First-principles data

SiH2N(CH3)2(ads) → SiHN(CH3)2(ads) + H(ads) on NiSi(111) with mixed Ni/Si termination by rev-vdW-DF2 (remark: not checked against measurements) -> reaction energy (each species adsorbed separately) -0.47 eV
polar orthorhombic (Pca21) ZrO2 with Gd on 6.25% of the cation sites, Ga on 6.25% of the cation sites and compensating vacancies on 3.12% of the O sites, stress-free, one quasi-random Zr28Gd2Ga2O62 cell by r²SCAN+rVV10 (remark: not checked against measurements) -> mean optical permittivity 4.89
m-ZrO2, O vacancy neighboring the O vacancy, charge +1, spin 1/2, on the O site with 4 Zr at a mean 2.21 Å and the O site with 3 Zr at a mean 2.09 Å, about C1 symmetry, nucleus: Zr with 7 O at 2.06 to 2.27 Å, 3.41 Å from the atom with the most spin by HSE06 -> net spin on the atom (in its Voronoi cell) 0.005 electrons, net s spin on the atom (in its PAW sphere) 0.001 electrons, net d spin on the atom (in its PAW sphere) 0.003 electrons
non-crystalline AlOF, reaction Al* + F* + HI(g) → AlI* + HF(g) at a top Al atom (originally bonded to 4 F and 2 O), restructured surface, 1.39 nm² supercell by r²SCAN+rVV10 (remark: not checked against measurements; one site of one small amorphous model) -> reaction energy of the ligand's uptake 0.32 eV
the gas-phase dissociative ionization e⁻ + IrCp(CO)(SMe2) → Ir(CO)(SMe2)⁺ + Cp + 2 e⁻ by ωB97M-V//ωB97X-D3(BJ) (remark: not checked against measurements; a ground state's spin is unsure) -> thermochemical threshold energy at 0 K 10.96 eV
the gas-phase ion-pair formation e⁻ + BMeI2 → BI2⁺ + CH3⁻ + e⁻ by B2GP-PLYP-D3(BJ)//ωB97X-D3(BJ) (remark: not checked against measurements) -> thermochemical threshold energy at 0 K 11.06 eV
Zr (P63/mmc, No. 194), (0001) I2 intrinsic stacking fault, ε_zz = −3% (z ∥ plane normal), enthalpy at the corresponding fixed σ_zz by r2SCAN (remark: not checked against measurements) -> fault energy 303 mJ/m²
TS of the protolysis Al(CH3)3(g) + (CH3)3CNH2(g) → Al((CH3)3CNH)(CH3)2(g) + CH4(g), reaction path with 2S+1 = 1 by ωB97X-D3(BJ) -> magnitude of the imaginary frequency 1525 cm-1, Al-H distance (additional bond between the two reactants) 1.80 Å, Al-H Mayer bond order (additional bond between the two reactants) 0.18, total Hirshfeld charge on the first reactant's atoms -0.05 e
rhombohedral YOF, Na interstitial defect by r2SCAN (remark: this charge state isn't settled; may be far off, from a poor partition) -> Bader charge of the Na atom (defect charge +1) 0.86 e, Bader charge of the Na atom (defect charge -1) 0.86 e
the reaction Rh(acac)(cod)(g) + 53/2 O3(g) → Rh(s) + 13 CO2(g) + 7 H2(g) + 53/2 O2(g) + 5/2 H2O(g), acac: acetylacetonate, cod: 1,5-cyclooctadiene by optB88-vdW//rev-vdW-DF2 (remark: this method missed its lab check, putting depositions too far uphill) -> electronic reaction energy -88.34 eV, reaction free energy with each gas at 1 bar (200 °C) -103.55 eV, reaction free energy with each gas at 1 bar (300 °C) -106.53 eV, reaction free energy with each gas at 1 bar (400 °C) -109.48 eV
wurtzite GaN co-doped with Mg (25% of cation sites) and Zr (25% of cation sites), cell and ions relaxed to zero stress, one Ga24Mg12Zr12N48 SQS cell, single ferroelectric domain by PBEsol (remark: the same calculation in r2SCAN+rVV10 missed its lab check) -> piezoelectric constant d33 35.0 pm/V, piezoelectric constant d31 -12.1 pm/V, piezoelectric constant d15 -3.9 pm/V, piezoelectric constant d33,f of a clamped film (along c) 17.77 pm/V
Te-substituted anatase TiO2 (2 Te on Ti sites per 8 formula units), one special quasirandom structure, stress-free by LDA (remark: the same calculation in r2SCAN+rVV10 missed its lab check; these methods wrongly put other TiO2 phases below rutile) -> energy relative to the rutile phase -21.7 meV per formula unit
dissociation step SiH3N(CH3)2(a) → N(CH3)2(a) + SiH3(a) on the Si-terminated (10-11) slab of hexagonal MoSi2 by harmonic transition-state theory on rev-vdW-DF2 (remark: this method missed its lab check on barriers) -> log10 of the forward rate constant in s⁻¹ (200 °C) 7.1, log10 of the forward rate constant in s⁻¹ (300 °C) 7.9, log10 of the forward rate constant in s⁻¹ (400 °C) 8.5, log10 of the backward rate constant in s⁻¹ (300 °C, per site at unit coverages) 0.2, log10 of the reaction probability per collision from the gas (300 °C) -3.9
adsorbed layer of C atoms on Ru(0001), 1.02 nm² of surface per periodic cell by rev-vdW-DF2 -> mean formation energy per adsorbate (1.0 per nm², against CH4(g) and H2(g)) 1.10 eV, mean formation energy per adsorbate (3.9 per nm², against CH4(g) and H2(g)) 1.25 eV, mean formation energy per adsorbate (5.9 per nm², against CH4(g) and H2(g)) 1.46 eV, mean formation energy per adsorbate (7.9 per nm², against CH4(g) and H2(g)) 1.67 eV, mean formation energy per adsorbate (9.8 per nm², against CH4(g) and H2(g)) 1.91 eV, mean formation energy per adsorbate (11.8 per nm², against CH4(g) and H2(g)) 2.15 eV
the aqueous cleavage of the Si-O bond of SiF2-O in the ring SiF2O(SiH2O)2 (a cluster model of strained SiO2) by F⁻, 3 further explicit waters, etchant at 1 mol/L, associative path by DLPNO-CCSD(T)/CBS//B3LYP-D4 plus ωB97M-V/SMD solvation (remark: this method missed its lab check) -> Gibbs energy of the reactant complex relative to the separated reactants (25 °C) 17.8 kJ/mol, Gibbs energy of the first intermediate relative to the separated reactants (adduct, 25 °C) 1.3 kJ/mol, Gibbs energy of the second transition state relative to the separated reactants (Si-O forms, 25 °C) 13.6 kJ/mol, Gibbs energy of the second intermediate relative to the separated reactants (adduct, 25 °C) 2.7 kJ/mol, Gibbs energy of the third transition state relative to the separated reactants (Si-O breaks and 3 H transfers, 25 °C) 48.7 kJ/mol, Gibbs energy of the product complex relative to the separated reactants (25 °C) -20.5 kJ/mol
InP (F-43m, No. 216), Ge substituting for P at the P core of a 30° Shockley partial, Burgers vector 1/6⟨112⟩, line along ⟨110⟩, glide plane (111), core structure: glide set, with its core atoms paired along the line, one defect per 16.7 Å of line by r2SCAN -> distance from Ge to its nearest atom (in the bulk, charge -1) 2.56 Å, Löwdin charge of Ge (in the bulk, charge -1) -0.38 e
amorphous silicon oxycarbide with 9% C and no H (modelled as Si42C10O64), reaction Si-C + NH3 → Si-NH2 + H-C of one molecule with one Si-C bond, at one 1.96 Å bond picked for a low product, with the attacked Si bonded to 3 O and 1 C, and the leaving C to 4 Si at angles of 105°, 106° and 127° to the bond, with the molecule beside it, before it reacts by r²SCAN+rVV10 (remark: the glass is a bond-switching model; other bonds change too) -> Bader charge of the attacked Si 3.10 e, Bader charge of the leaving C -2.64 e, Bader charge of the molecule's N -1.31 e, Bader charge of the transferred H 0.46 e
gas-phase reaction Si(iBu)(OMe)3 → Si(OMe)3 + iBu by a collision-limit estimate on ωB97M(2)//PBE0-D3(BJ) (remark: not checked against measurements) -> log10 of an upper bound on the high-pressure rate constant in s⁻¹ (200 °C) -23.3, log10 of an upper bound on the high-pressure rate constant in s⁻¹ (300 °C) -15.6, log10 of an upper bound on the high-pressure rate constant in s⁻¹ (400 °C) -10.2
coherent rutile TiO2/SiO2 multilayer with periodic (100) stacking, 3/3 cation-layer stacking, stress-free P2/m structure, axes of ideal rutile, monodomain, clamped-cell response at 0 K by LDA (remark: the same calculation in r2SCAN+rVV10 missed its lab check; undoped rutile TiO2 comes out much too soft) -> lowest principal static permittivity 21.3, middle principal static permittivity 30.3, highest principal static permittivity 79.3
CH3NCH2 on the mixed aluminum/cobalt-terminated CoAl (110) surface by rev-vdW-DF2 (remark: this method missed its lab check on binding energies) -> harmonic free energy of adsorption at 10 Pa (200 °C) -0.66 eV, harmonic free energy of adsorption at 10 Pa (300 °C) -0.38 eV, harmonic free energy of adsorption at 10 Pa (400 °C) -0.10 eV
amorphous TiSi with one added Ag atom, initial guess: largest voids, structure relaxed, mean across sites by r2SCAN (remark: a learned potential made the glass) -> Bader charge of Ag (at the easiest hop's saddle) -0.80 e, Bader volume of Ag (at the easiest hop's saddle) 19.3 Å³, magnetic moment of Ag (at the easiest hop's saddle) 0.0 μB, distance from Ag to its nearest atom (at the easiest hop's saddle) 2.39 Å
beta-Ga2O3 (C2/m), C on O's site next to a vacancy of O, charge +1, spin 1/2, on the O site with 3 Ga at a mean 1.91 Å and the O site with 4 Ga at a mean 2.01 Å, about Cs symmetry, nucleus: O with 4 Ga at 1.87 to 2.18 Å, 2.83 Å from the atom with the most spin, mean of 2 alike by DD-PBE0 on HSE06 geometries (remark: this charge is never the stable one; the sign means little, as η is near 1) -> quadrupole coupling eQVzz/h of ¹⁷O 2.99 MHz
sinoite (Si2ON2), Ru atom occupying a Si lattice site by r²SCAN with HSE06 band edges (remark: less sure for a partly filled d or f shell; a charge may not be stable; the carriers may be the host's own; the host's gap may be too narrow) -> transition level above valence band (+2/+1) 0.24 eV, transition level below conduction band (+2/+1) 6.38 eV
amorphous Ga-Zn-O with Ga:Zn = 1:2, Ga atom (neighbours O at 1.92, 1.93, 1.95 and 1.97 Å; H at 1.68 Å; nearest metal Zn at 2.96 Å; 1.68 Å from the defect) at an O vacancy holding one H (charge +1; as H on metal; the missing O was bonded to 1 Ga and 3 Zn; nearest metals Ga at 1.8 Å, Zn at 1.9 Å, Zn at 2.4 Å, Zn at 3.0 Å and Zn at 3.2 Å) by LAK ΔSCF on r²SCAN geometries (remark: not checked against measurements; a learned potential made the glass; without the cell's charged background, about 0.2 eV higher per unit of positive charge) -> core-level Ga 2p binding-energy shift (relative to its element's mean in the defect-free film) 0.00 eV